Relaxed structures from a DFT study of atomic I adsorbed on Rh(111) precovered with 1.9 (Cp) per nm²

They can include metastable forms and reference structures, such as a clean host or a free molecule. Learned potentials proposed many of the starting structures, and made any amorphous part.

A slab (C15H15IRh100), relaxed in rev-vdW-DF2 with the first 50 atoms held:
131
Lattice="13.4753 0 0 -6.7377 11.67 0 0 0 22.5" pbc="T T F"
Rh 0 1.556 6
Rh 2.695 1.556 6
Rh 5.39 1.556 6
Rh 8.085 1.556 6
Rh 10.78 1.556 6
Rh -1.347 3.89 6
Rh 1.348 3.89 6
Rh 4.043 3.89 6
Rh 6.738 3.89 6
Rh 9.433 3.89 6
Rh -2.695 6.224 6
Rh 0 6.224 6
Rh 2.695 6.224 6
Rh 5.39 6.224 6
Rh 8.085 6.224 6
Rh -4.043 8.558 6
Rh -1.347 8.558 6
Rh 1.348 8.558 6
Rh 4.043 8.558 6
Rh 6.738 8.558 6
Rh -5.39 10.892 6
Rh -2.695 10.892 6
Rh 0 10.892 6
Rh 2.695 10.892 6
Rh 5.39 10.892 6
Rh 1.348 0.778 8.2
Rh 4.043 0.778 8.2
Rh 6.738 0.778 8.2
Rh 9.433 0.778 8.2
Rh 12.128 0.778 8.2
Rh 0 3.112 8.2
Rh 2.695 3.112 8.2
Rh 5.39 3.112 8.2
Rh 8.085 3.112 8.2
Rh 10.78 3.112 8.2
Rh -1.347 5.446 8.2
Rh 1.348 5.446 8.2
Rh 4.043 5.446 8.2
Rh 6.738 5.446 8.2
Rh 9.433 5.446 8.2
Rh -2.695 7.78 8.2
Rh 0 7.78 8.2
Rh 2.695 7.78 8.2
Rh 5.39 7.78 8.2
Rh 8.085 7.78 8.2
Rh -4.043 10.114 8.2
Rh -1.347 10.114 8.2
Rh 1.348 10.114 8.2
Rh 4.043 10.114 8.2
Rh 6.738 10.114 8.2
Rh 5.386 0.009 10.377
Rh 8.09 0.007 10.378
Rh 13.466 0.001 10.378
Rh -1.351 2.348 10.37
Rh 1.349 2.347 10.376
Rh 4.051 2.334 10.358
Rh 6.739 2.334 10.371
Rh 9.421 2.324 10.371
Rh -2.69 4.659 10.375
Rh 0.003 4.665 10.37
Rh 2.692 4.659 10.381
Rh 5.403 4.67 10.376
Rh 8.073 4.664 10.377
Rh -4.043 7.002 10.367
Rh -1.338 7.001 10.375
Rh 1.344 6.995 10.359
Rh 4.034 7.01 10.381
Rh 6.733 7.009 10.36
Rh -2.693 9.335 10.365
Rh 0 9.336 10.366
Rh 2.707 9.326 10.372
Rh 5.388 9.337 10.371
Rh 8.081 9.327 10.376
Rh -4.04 11.668 10.364
Rh 4.057 11.665 10.369
Rh -0.003 1.547 12.505
Rh 2.704 1.56 12.514
Rh 10.778 1.557 12.507
Rh 4.029 3.896 12.508
Rh 9.441 3.896 12.504
Rh -2.727 6.215 12.5
Rh 2.706 6.233 12.512
Rh 5.39 6.208 12.51
Rh 8.076 6.233 12.519
Rh 1.345 8.549 12.517
Rh -5.385 10.926 12.501
Rh 0.021 10.871 12.501
Rh 2.684 10.896 12.503
Rh 5.379 1.557 12.593
Rh 0.004 6.233 12.591
Rh -4.066 8.536 12.573
Rh -1.319 8.551 12.571
Rh 6.738 8.55 12.587
Rh -2.706 10.922 12.575
Rh 8.093 1.544 12.699
Rh -1.365 3.888 12.702
Rh 1.361 3.888 12.703
Rh 6.733 3.907 12.709
Rh 4.03 8.546 12.708
Rh 5.395 10.908 12.7
C 5.86 1.814 14.636
C -0.006 5.686 14.635
C 6.274 8.834 14.633
C 7.221 1.24 14.695
C 8.182 2.309 14.734
C 6.035 3.28 14.703
C -0.742 3.43 14.734
C 0.736 3.431 14.736
C 7.439 3.588 14.739
C -1.186 4.798 14.696
C 1.174 4.8 14.7
C 4.915 8.257 14.702
C 3.951 9.323 14.74
C 6.097 10.3 14.693
C 4.691 10.602 14.735
I -2.696 9.335 14.757
H 7.41 0.229 15.063
H 9.189 2.222 15.145
H -1.322 2.602 15.146
H 1.321 2.605 15.144
H 5.253 3.944 15.074
H 7.862 4.506 15.149
H -2.154 5.141 15.066
H 2.142 5.143 15.069
H 4.728 7.248 15.073
H 2.943 9.232 15.148
H 6.881 10.966 15.06
H 4.266 11.519 15.147
H 5.037 1.332 15.175
H -0.009 6.64 15.174
H 7.102 8.361 15.173

A slab (C15H15IRh100), relaxed in rev-vdW-DF2 with the first 50 atoms held:
131
Lattice="13.4753 0 0 -6.7377 11.67 0 0 0 22.5" pbc="T T F"
Rh 0 1.556 6
Rh 2.695 1.556 6
Rh 5.39 1.556 6
Rh 8.085 1.556 6
Rh 10.78 1.556 6
Rh -1.347 3.89 6
Rh 1.348 3.89 6
Rh 4.043 3.89 6
Rh 6.738 3.89 6
Rh 9.433 3.89 6
Rh -2.695 6.224 6
Rh 0 6.224 6
Rh 2.695 6.224 6
Rh 5.39 6.224 6
Rh 8.085 6.224 6
Rh -4.043 8.558 6
Rh -1.347 8.558 6
Rh 1.348 8.558 6
Rh 4.043 8.558 6
Rh 6.738 8.558 6
Rh -5.39 10.892 6
Rh -2.695 10.892 6
Rh 0 10.892 6
Rh 2.695 10.892 6
Rh 5.39 10.892 6
Rh 1.348 0.778 8.2
Rh 4.043 0.778 8.2
Rh 6.738 0.778 8.2
Rh 9.433 0.778 8.2
Rh 12.128 0.778 8.2
Rh 0 3.112 8.2
Rh 2.695 3.112 8.2
Rh 5.39 3.112 8.2
Rh 8.085 3.112 8.2
Rh 10.78 3.112 8.2
Rh -1.347 5.446 8.2
Rh 1.348 5.446 8.2
Rh 4.043 5.446 8.2
Rh 6.738 5.446 8.2
Rh 9.433 5.446 8.2
Rh -2.695 7.78 8.2
Rh 0 7.78 8.2
Rh 2.695 7.78 8.2
Rh 5.39 7.78 8.2
Rh 8.085 7.78 8.2
Rh -4.043 10.114 8.2
Rh -1.347 10.114 8.2
Rh 1.348 10.114 8.2
Rh 4.043 10.114 8.2
Rh 6.738 10.114 8.2
Rh -1.349 2.338 10.345
Rh 2.711 0.004 10.374
Rh 5.379 0.003 10.376
Rh 10.778 0.002 10.359
Rh 4.044 2.347 10.362
Rh 6.739 2.337 10.374
Rh 9.424 2.342 10.372
Rh 1.349 2.351 10.375
Rh 0.009 4.665 10.368
Rh 2.697 4.672 10.374
Rh 5.395 4.656 10.398
Rh 8.086 4.659 10.38
Rh 10.768 4.671 10.383
Rh -4.042 7.008 10.362
Rh -1.341 7.011 10.38
Rh 1.358 6.995 10.365
Rh 4.031 6.999 10.396
Rh 6.736 6.993 10.352
Rh -5.379 9.334 10.361
Rh -2.692 9.337 10.37
Rh -0.01 9.33 10.375
Rh 2.692 9.337 10.36
Rh 5.387 9.335 10.362
Rh 1.347 11.666 10.383
Rh 6.739 11.664 10.377
Rh 2.688 1.546 12.509
Rh -0.009 1.562 12.52
Rh 5.361 1.56 12.512
Rh 10.806 1.57 12.508
Rh -1.347 3.88 12.512
Rh -2.685 6.209 12.505
Rh -0.015 6.232 12.503
Rh 5.412 6.249 12.504
Rh 8.082 6.258 12.514
Rh 1.337 8.558 12.508
Rh 6.757 8.552 12.517
Rh -5.406 10.906 12.507
Rh 0.009 10.909 12.504
Rh 8.084 1.554 12.578
Rh 4.034 3.885 12.605
Rh 4.048 8.534 12.555
Rh -4.054 8.553 12.601
Rh 2.658 10.916 12.552
Rh 5.434 10.922 12.562
Rh 1.327 3.878 12.705
Rh 6.727 3.897 12.703
Rh 9.459 3.907 12.706
Rh 2.693 6.239 12.692
Rh -1.341 8.553 12.701
Rh -2.703 10.912 12.706
C 8.141 2.088 14.628
C 3.529 4.202 14.642
C -3.564 8.828 14.64
C 6.941 2.941 14.692
C 9.297 3.007 14.697
C 2.17 3.62 14.706
C 7.338 4.322 14.737
C 8.817 4.361 14.736
C 1.203 4.683 14.729
C 3.343 5.67 14.695
C 1.937 5.965 14.723
C -2.2 8.258 14.701
C -1.242 9.329 14.733
I 4.038 10.129 14.734
C -3.393 10.296 14.701
C -1.989 10.605 14.734
H 1.982 2.615 15.086
H 5.985 2.559 15.05
H 10.274 2.689 15.064
H 0.19 4.59 15.124
H 9.376 5.202 15.15
H 4.113 6.347 15.069
H 1.508 6.888 15.117
H -2.004 7.25 15.074
H -0.232 9.248 15.137
H -4.178 10.956 15.073
H -1.567 11.523 15.147
H 8.168 1.129 15.156
H 4.33 3.747 15.234
H 6.737 5.128 15.161
H -4.386 8.352 15.187

A slab (C15H15IRh100), relaxed in rev-vdW-DF2 with the first 50 atoms held:
131
Lattice="13.4753 0 0 -6.7377 11.67 0 0 0 22.5" pbc="T T F"
Rh 0 1.556 6
Rh 2.695 1.556 6
Rh 5.39 1.556 6
Rh 8.085 1.556 6
Rh 10.78 1.556 6
Rh -1.347 3.89 6
Rh 1.348 3.89 6
Rh 4.043 3.89 6
Rh 6.738 3.89 6
Rh 9.433 3.89 6
Rh -2.695 6.224 6
Rh 0 6.224 6
Rh 2.695 6.224 6
Rh 5.39 6.224 6
Rh 8.085 6.224 6
Rh -4.043 8.558 6
Rh -1.347 8.558 6
Rh 1.348 8.558 6
Rh 4.043 8.558 6
Rh 6.738 8.558 6
Rh -5.39 10.892 6
Rh -2.695 10.892 6
Rh 0 10.892 6
Rh 2.695 10.892 6
Rh 5.39 10.892 6
Rh 1.348 0.778 8.2
Rh 4.043 0.778 8.2
Rh 6.738 0.778 8.2
Rh 9.433 0.778 8.2
Rh 12.128 0.778 8.2
Rh 0 3.112 8.2
Rh 2.695 3.112 8.2
Rh 5.39 3.112 8.2
Rh 8.085 3.112 8.2
Rh 10.78 3.112 8.2
Rh -1.347 5.446 8.2
Rh 1.348 5.446 8.2
Rh 4.043 5.446 8.2
Rh 6.738 5.446 8.2
Rh 9.433 5.446 8.2
Rh -2.695 7.78 8.2
Rh 0 7.78 8.2
Rh 2.695 7.78 8.2
Rh 5.39 7.78 8.2
Rh 8.085 7.78 8.2
Rh -4.043 10.114 8.2
Rh -1.347 10.114 8.2
Rh 1.348 10.114 8.2
Rh 4.043 10.114 8.2
Rh 6.738 10.114 8.2
Rh 0 -0.001 10.366
Rh 8.081 0.008 10.375
Rh 10.786 0.007 10.375
Rh 1.343 2.347 10.379
Rh 4.045 2.34 10.362
Rh 6.75 2.324 10.371
Rh 9.431 2.336 10.371
Rh 12.119 2.333 10.358
Rh 0.006 4.659 10.373
Rh 2.693 4.667 10.372
Rh 5.388 4.664 10.367
Rh 8.1 4.664 10.372
Rh 10.77 4.672 10.383
Rh -4.041 7.016 10.368
Rh -1.343 7.008 10.38
Rh 1.358 6.992 10.366
Rh 4.026 7.001 10.385
Rh 6.737 7.002 10.365
Rh -5.382 9.323 10.385
Rh -2.691 9.333 10.372
Rh -0.008 9.325 10.377
Rh 2.699 9.336 10.363
Rh 5.392 9.335 10.364
Rh -4.038 11.668 10.363
Rh -1.353 11.666 10.362
Rh 2.695 1.534 12.508
Rh -0.01 1.557 12.52
Rh 5.38 1.551 12.513
Rh -1.337 3.897 12.506
Rh 6.719 3.899 12.505
Rh -2.697 6.21 12.507
Rh -0.009 6.231 12.501
Rh 5.414 6.215 12.5
Rh 8.078 6.226 12.514
Rh 1.348 8.559 12.512
Rh -5.397 10.921 12.499
Rh 0.007 10.898 12.508
Rh 2.67 10.873 12.503
Rh 10.787 1.562 12.586
Rh 4.054 3.876 12.596
Rh 6.749 8.536 12.568
Rh 4.012 8.559 12.571
Rh -2.695 10.912 12.608
Rh 5.395 10.924 12.571
Rh 8.069 1.544 12.698
Rh 1.335 3.873 12.708
Rh 9.433 3.907 12.708
Rh 2.699 6.227 12.698
Rh -4.05 8.558 12.697
Rh -1.331 8.557 12.701
C 10.316 1.827 14.632
C 3.562 4.147 14.635
C -2.682 10.333 14.642
C 8.963 1.235 14.691
C 7.988 2.291 14.734
C 10.122 3.291 14.702
C 2.197 3.582 14.701
C 8.713 3.579 14.739
C 1.244 4.658 14.74
C 3.396 5.615 14.694
C 1.995 5.93 14.737
C -3.433 8.082 14.732
C -1.955 8.073 14.732
C -1.506 9.438 14.702
C -3.867 9.451 14.7
I 5.377 9.363 14.764
H 8.788 0.221 15.054
H 6.981 2.188 15.143
H 1.998 2.575 15.074
H 10.894 3.964 15.078
H 8.275 4.49 15.148
H 0.235 4.575 15.147
H 4.183 6.279 15.057
H 1.585 6.857 15.142
H -1.378 7.239 15.135
H -4.023 7.257 15.135
H -4.836 9.795 15.066
H -0.536 9.774 15.075
H 11.145 1.354 15.17
H 4.378 3.668 15.187
H -2.676 11.281 15.193

A slab (C15H15IRh100), relaxed in rev-vdW-DF2 with the first 50 atoms held:
131
Lattice="13.4753 0 0 -6.7377 11.67 0 0 0 22.5" pbc="T T F"
Rh 0 1.556 6
Rh 2.695 1.556 6
Rh 5.39 1.556 6
Rh 8.085 1.556 6
Rh 10.78 1.556 6
Rh -1.347 3.89 6
Rh 1.348 3.89 6
Rh 4.043 3.89 6
Rh 6.738 3.89 6
Rh 9.433 3.89 6
Rh -2.695 6.224 6
Rh 0 6.224 6
Rh 2.695 6.224 6
Rh 5.39 6.224 6
Rh 8.085 6.224 6
Rh -4.043 8.558 6
Rh -1.347 8.558 6
Rh 1.348 8.558 6
Rh 4.043 8.558 6
Rh 6.738 8.558 6
Rh -5.39 10.892 6
Rh -2.695 10.892 6
Rh 0 10.892 6
Rh 2.695 10.892 6
Rh 5.39 10.892 6
Rh 1.348 0.778 8.2
Rh 4.043 0.778 8.2
Rh 6.738 0.778 8.2
Rh 9.433 0.778 8.2
Rh 12.128 0.778 8.2
Rh 0 3.112 8.2
Rh 2.695 3.112 8.2
Rh 5.39 3.112 8.2
Rh 8.085 3.112 8.2
Rh 10.78 3.112 8.2
Rh -1.347 5.446 8.2
Rh 1.348 5.446 8.2
Rh 4.043 5.446 8.2
Rh 6.738 5.446 8.2
Rh 9.433 5.446 8.2
Rh -2.695 7.78 8.2
Rh 0 7.78 8.2
Rh 2.695 7.78 8.2
Rh 5.39 7.78 8.2
Rh 8.085 7.78 8.2
Rh -4.043 10.114 8.2
Rh -1.347 10.114 8.2
Rh 1.348 10.114 8.2
Rh 4.043 10.114 8.2
Rh 6.738 10.114 8.2
Rh 5.387 0.008 10.377
Rh 8.089 0.007 10.377
Rh 13.472 0 10.367
Rh -1.351 2.347 10.371
Rh 1.349 2.346 10.377
Rh 4.051 2.333 10.358
Rh 6.739 2.334 10.37
Rh 9.42 2.325 10.372
Rh -2.689 4.658 10.374
Rh 0.003 4.664 10.37
Rh 2.692 4.66 10.381
Rh 5.403 4.671 10.378
Rh 8.073 4.665 10.376
Rh -4.043 7.002 10.366
Rh -1.337 7 10.373
Rh 1.344 6.994 10.359
Rh 4.037 7.01 10.378
Rh 6.733 7.015 10.368
Rh -2.693 9.335 10.364
Rh -0.001 9.337 10.365
Rh 2.707 9.324 10.373
Rh 5.39 9.334 10.372
Rh 8.079 9.322 10.386
Rh -4.04 11.667 10.365
Rh 4.05 11.668 10.36
Rh -0.004 1.536 12.506
Rh 10.778 1.545 12.511
Rh 2.702 1.556 12.515
Rh 4.029 3.897 12.508
Rh 9.441 3.895 12.504
Rh -2.724 6.213 12.5
Rh 2.703 6.232 12.509
Rh 5.391 6.209 12.506
Rh 8.085 6.229 12.514
Rh 1.347 8.549 12.519
Rh -5.384 10.923 12.501
Rh 0.02 10.871 12.501
Rh 2.685 10.896 12.507
Rh 5.378 1.557 12.592
Rh 0.006 6.23 12.592
Rh -4.056 8.534 12.57
Rh -1.316 8.548 12.569
Rh -2.704 10.92 12.576
Rh 5.388 10.912 12.602
Rh 8.093 1.542 12.7
Rh -1.365 3.884 12.699
Rh 1.362 3.884 12.703
Rh 6.734 3.906 12.708
Rh 4.022 8.554 12.708
Rh 6.742 8.56 12.696
C 5.856 1.821 14.636
C -0.001 5.679 14.635
C 5.383 10.342 14.638
C 7.213 1.239 14.696
C 8.18 2.303 14.735
C 6.038 3.285 14.703
C -0.749 3.425 14.731
C 0.73 3.419 14.734
C 7.443 3.586 14.738
C -1.185 4.796 14.694
C 1.175 4.786 14.701
C 4.649 8.084 14.738
C 6.127 8.088 14.735
C 4.204 9.451 14.703
C 6.565 9.456 14.696
I -2.663 9.337 14.761
H 7.397 0.227 15.062
H 9.186 2.209 15.145
H -1.333 2.6 15.141
H 1.309 2.589 15.14
H 5.258 3.953 15.074
H 7.872 4.501 15.149
H -2.152 5.144 15.061
H 2.143 5.123 15.075
H 4.069 7.256 15.148
H 6.717 7.264 15.138
H 3.235 9.789 15.075
H 7.535 9.798 15.061
H 5.029 1.342 15.174
H 0 6.633 15.174
H 5.383 11.289 15.191
